Computed values

At the PBEsol ΔSCF on r2SCAN+rVV10 geometries level, a surface Si atom (bonded to 3 Si, and to Zr of the adsorbate; 0.1 Å below the adsorbate-free surface's top heavy atom; one of 2 alike) beside intact adsorbed Zr(NEtMe)4 on clean Si(100)-p(2×2) with buckled dimers (adsorbed at an areal density of 0.42/nm²) (remark: its lab check passed, but had no case like this; partly dissociated, with a bond stretched by over 18%) shows a Si 2p3/2 BE (vs. E<sub>vac</sub> of the adsorbate-free surface, one-point calibration to experiment) of 103.66 eV and a ΔE<sub>B</sub>(Si 2p3/2) relative to the substrate line of -0.68 eV. According to r2SCAN ΔSCF on r2SCAN+rVV10 geometries, a Si atom (bonded to H and 3 Cl, and to N of the surface) of intact adsorbed SiHCl3 on pristine β-Si<sub>3</sub>N<sub>4</sub>(0001) (adsorbed at an areal density of 0.67/nm²) (remark: its lab check passed, but had no case like this; the surface is metastable, as it has a lower form; at best metastable, as a reacted form is lower; less sure, as electrons probably drifted into a level that the hole pulls down) has a Si 2p3/2 BE (vs. E<sub>vac</sub> of the adsorbate-free surface, one-point calibration to experiment) of 109.40 eV, a ΔE<sub>B</sub>(Si 2p3/2) relative to the substrate line of 2.59 eV and a core-hole screening contribution to the Si 2p3/2 BE shift relative to the substrate signal of -0.18 eV. At the r2SCAN ΔSCF on r2SCAN+rVV10 geometries level, a surface Si atom (bonded to Si and 2 Ge, and to N of the adsorbate; 0.6 Å below the adsorbate-free surface's top heavy atom) beside intact adsorbed Hf(NMe2)4 on clean Si<sub>0.5</sub>Ge<sub>0.5</sub>(100)-p(2×2) with buckled dimers (adsorbed at an areal density of 0.82/nm²) (remark: its lab check passed, but had no case like this; one random arrangement of the alloy; a bond of the surface opens) shows a Si 2p3/2 BE (vs. E<sub>vac</sub> of the adsorbate-free surface, one-point calibration to experiment) of 104.58 eV, a ΔE<sub>B</sub>(Si 2p3/2) relative to the substrate line of 0.37 eV, an initial-state component of the Si 2p3/2 binding energy shift with respect to the substrate line of 0.22 eV and a core-hole screening contribution to the Si 2p3/2 BE shift relative to the substrate signal of 0.15 eV.